cubic Cu3La3P4 [I-43d], (100)-oriented surface | DFT (PBEsol) (remark: may be polar) | surface energy: 1.0 J/m²
Sm2Hg2W3O12(SO4) [P1] | hybrid DFT (HSE06) (remark: 4f levels left out) | computed least direct gap: 4.20 eV | computed band gap with spin-orbit coupling: 4.07 eV